Computed values

Crystal; Space group; System; Theory; DOS within ~0.4 eV of E_F [states/eV per atom]; Spin polarization near the Fermi level [%]; Total spin moment m_s of the cell [Bohr magnetons]; Maximum local spin moment [Bohr magnetons]
intermetallic Fe5CoNi4; P4/mmm; substitutional Li on the Ni site (LiNi) (site 2 of 2), x_Li = 25%; SOGGA11; 1.225; -9.70; 14.47; 2.383